DFT results

compound  space group  system  functional  remark  result
shorted Hf0.5Zr0.5O2-based FeCAP (Pca21 phase, (111) orientation) with Pt(111) electrodes  -  6 cation planes thick, ordered alloy, fcc Pt strained to fit the film, abrupt single-domain model, polarization counted from cubic fluorite, with Ta in place of all the outermost cations and 1/2 O added for each outermost cation at its top interface  r2SCAN+rVV10  not checked against measurements; an electrode reconstructed; such voltages were far off in lab checks, mostly with the wrong sign  built-in potential difference at zero D field (electron SBH, top minus bottom) -0.40 V
beta-Ga2O3  C2/m  Si on Ga's site next to Zn on Ga's site, charge +1, at a 4-fold site of Ga, C1 symmetry, local vibrational mode: the 3rd highest of 4, mainly a stretch of O-Si  RPBE at r2SCAN's lattice  its lab check passed, but had no case like this  harmonic wavenumber 842 cm⁻¹